{"formula": "Al0.67Sc0.33N in the NaCl (B1) structure containing 16.7% lutetium on the metal sites", "case": "unstressed, disorder represented by a single Al24Sc16Lu8N48 quasirandom cell", "xc": "DFT (PBEsol)", "remark": "not checked against measurements", "a [Å]": 4.337}
{"formula": "diffusion of the Si self-interstitial along the coincidence interface of B20 CoSi(001) with Ta-terminated WC-type TaN(0001)", "case": "matched at 8:21 surface cells, rotated by 0°, TaN strained by -0.5% and -1.5%", "xc": "DFT (PBEsol)", "remark": "the same calculation in r2SCAN missed its lab check; an idealized interface; a path might leave an antisite behind; not relaxed in its magnetic state; the interface was relaxed in a higher electronic state", "E_m along [100] [eV]": 2.00, "E_m along [010] [eV]": 2.00}
{"formula": "clean RuAl(110) surface", "case": "C atom (bonded to H and 2 C, and to Ru of the surface) of intact adsorbed Ru(EtCp)2, coverage 1.00 × 10¹⁴ cm⁻²", "xc": "r2SCAN+rVV10", "remark": "partly dissociated, with a bond stretched by over 18%; at best metastable, as a reacted form is lower", "C-H bond distance [Å]": 1.10, "length of the shortest carbon–carbon bond [Å]": 1.43, "longest C–C bond length [Å]": 1.46, "length of the C-Ru bond to the substrate [Å]": 2.14, "z − z(top heavy atom of the adsorbate-free surface) [Å]": 2.0}
{"formula": "rhodium metal (Rh)", "sg": "Fm-3m", "case": "Se substituting for Rh at the (111) coherent twin boundary", "xc": "DFT (r2SCAN)", "remark": "this method missed its lab check", "change in fault energy per 1% of sites, estimated for a dilute random solid solution [mJ/m²]": -5.1}
{"formula": "gas-phase dissociative ionization e⁻ + SiEt(OMe)2 → Si(OMe)2 + C2H5⁺ + 2 e⁻", "xc": "B2GP-PLYP-D3(BJ)//ωB97X-D3(BJ)", "remark": "not checked against measurements", "reaction threshold energy from thermochemistry at 0 K [eV]": 9.59}
{"formula": "pristine Mo(110)", "case": "O atom (bonded to H and S) of intact adsorbed MeSO3H, coverage 0.89 × 10¹⁴ cm⁻²", "xc": "PBEsol ΔSCF on r2SCAN+rVV10 geometries", "remark": "its lab check passed, but had no case like this; at best metastable, as a reacted form is lower", "O 1s BE (vs. E_F, one-point calibration to experiment) [eV]": 533.76}
{"formula": "amorphous In-Ga-Zn-O (In:Ga:Zn = 3:2:1)", "case": "In atom (bonded to 5 O; 3.11 Å from the defect) at interstitial H (charge -1; as a hydroxyl; nearest metals Ga at 2.4 Å, In at 2.8 Å, In at 2.9 Å, In at 3.1 Å and Ga at 3.1 Å)", "xc": "HSE06 on r2SCAN geometries", "remark": "such values missed their lab check, which had only other elements; a learned potential made the glass; metals trap two of the electrons, and in HSE06 such forms are almost never as stable as charge +1; includes a lasting rearrangement of the glass", "¹¹⁵In NMR quadrupolar coupling parameter C_Q [MHz]": -152}
{"formula": "Ru/TaN/Ru junction in which hcp Ru(0001) electrodes sandwich 7 atomic planes of rock-salt TaN(111) with Ta termination", "case": "films in order from the bottom, supercell of 4/3/4 surface cells, strained ≤ 0.3% to match, close-packed rows of each film at 30° then 30° to those of the film below", "xc": "DFT (PBEsol)", "remark": "the same calculation in r2SCAN missed its lab check; an idealized interface", "work of adhesion between the TaN and the upper Ru [J/m^2]": 6.07}
{"formula": "Hf on W's site beside an adatom of H in free-standing monolayer 2H-WS2", "xc": "hybrid DFT (HSE06)", "remark": "the same atoms are lower as another defect; such sites, shapes and spins missed their lab check", "d_min(Hf–S) in charge state 0 [Å]": 2.48, "Hf Bader charge, charge state 0 [e]": 1.96, "d_min(H–S) in charge state 0 [Å]": 1.35, "height of the H atom above the outermost atomic plane (q = 0) [Å]": 1.25, "H Bader charge, charge state 0 [e]": 0.08, "total spin magnetization for charge state -1 [μB]": 0.0}
{"formula": "gas-phase dissociative ionization e⁻ + RuCpMe → RuCp + CH3⁺ + 2 e⁻", "xc": "CCSD(T)//ωB97X-D3(BJ)", "remark": "not checked against measurements; some of this molecule's thresholds have a large triples correction", "reaction threshold energy from thermochemistry at 0 K [eV]": 12.87}
{"formula": "gas-phase DEA channel Rh(SiH3)(CO) + e⁻ → Rh(CO) + SiH3⁻", "xc": "B2GP-PLYP-D3(BJ)//ωB97X-D3(BJ)", "remark": "not checked against measurements", "reaction threshold energy from thermochemistry at 0 K [eV]": 1.82}
{"formula": "zincblende Ge0.5Si0.5", "sg": "F-43m", "case": "Sn on the Ge site (Sn_Ge), chemical potentials referenced to the elemental phases", "xc": "r2SCAN with HSE06 band edges", "remark": "not checked against measurements", "E_form (E_F at midgap) [eV]": 0.56, "defect charge state q (E_F at midgap) [e]": 0.00}
{"formula": "the aqueous equilibrium [Ni(H2O)6]²⁺ + C4H5NO4²⁻ ⇌ [Ni(C4H5NO4)(H2O)3] + 3 H2O", "case": "ligand, in any protonation state: L-aspartate", "xc": "r2SCAN-D4/SMD//B3LYP-D4 with 12 explicit outer waters", "remark": "the same calculation in ωB97M-V/SMD missed its lab check; the method's mean absolute error on like measurements is 1.9 log units", "binding constant expressed as log10 K at 25 °C": 15.4}
{"formula": "amorphous In-Ga-Zn-O (In:Ga:Zn = 1:3:2)", "case": "Ga atom (bonded to 4 O at 1.81 to 1.92 Å) (the higher in coupling of 2 such), no defects, quench #5", "xc": "DFT (r2SCAN)", "remark": "such values missed their lab check; a learned potential made the glass", "NQCC C_Q for Ga-71 [MHz]": 19.6, "quadrupolar asymmetry": 0.71}
{"formula": "a free-standing (010) film of 4 cation layers cut from polar orthorhombic (Pca21) HfO2", "case": "polar axis c, bare", "xc": "one-shot HSE06 on r2SCAN+rVV10 orbitals and geometries", "remark": "not checked against measurements; it may have no barrier to the lower form; only metastable; the k-mesh can miss a band edge", "mean electron affinity χ of the two faces, referenced to the bulk conduction band minimum [eV]": 2.33}
{"formula": "isolated neutral C–V diatomic system", "case": "unrestricted formalism, lowest electronic state obtained", "xc": "scalar-relativistic r2SCAN", "⟨S²⟩ value at R = 0.1 Å": 0.75, "⟨S²⟩ value at R = 0.125 Å": 0.75, "⟨S²⟩ value at R = 0.15 Å": 0.75, "⟨S²⟩ value at R = 0.2 Å": 0.75, "⟨S²⟩ value at R = 0.25 Å": 0.75, "⟨S²⟩ value at R = 0.3 Å": 0.75}